formula; symmetry; system; method; remark; work function φ [eV]
orthorhombic Ir3Pt; Pmmn, #59; (010) surface plane, 7.7 Å film; DFT (PBEsol); -; 5.71
hexagonal LiIr; P-6m2, #187; (11-20) surface plane, 6.6 Å film; RPBE; -; 3.44
NiAs-type ScTe; P63/mmc; (10-10) surface, 7.0 Å film; DFT (PBEsol); -; 3.82
Ga3Al2Sb5; R3m; (11-20) surface, 6.5 Å film; DFT (PBEsol); doubtful; 4.72
GeSb2Se4; -; neutral vacancy on the antimony sublattice (V(Sb)) (site 1 of 2) in a sheet, 28-atom cell; DFT-LDA; doubtful; 5.64
tetragonal LaPd2Sb2; P4/nmm, #129; (100) surface plane, 9.3 Å film; AM05; -; 3.95
tetragonal TiNbO4; I-4m2, #119; (100) surface plane, 7.8 Å film; DFT (PBEsol); -; 3.83
monoclinic RuNiSi2; P21, #4; (100) surface plane, 4.6 Å film; DFT (PBE); -; 4.46